| Crystal | Case | Theory | Remark | Harmonic frequency ω [cm^-1] | Harmonic wavenumber ν̃ of the deuterated analogue (D instead of H) [cm^-1] |
|---|---|---|---|---|---|
| α-cristobalite SiO2(101) with 4.9 single silanols per nm² | band of the symmetric Si-C stretch of CH3 bonded to Si (one mode per cell) at the reacting site after the step Hf-O-H* + SiMe3(NMe2) → Hf-O-SiMe3* + HNMe2 (earlier: HfCl4 binds at O-H and loses Cl as HCl, then H2O replaces the grafted group's Cl with OH, releasing HCl (three times)), 1.6 nm² cell | r2SCAN+rVV10 | such values missed their lab check in r2SCAN+rVV10; the product may have lower forms | 635 | 553 |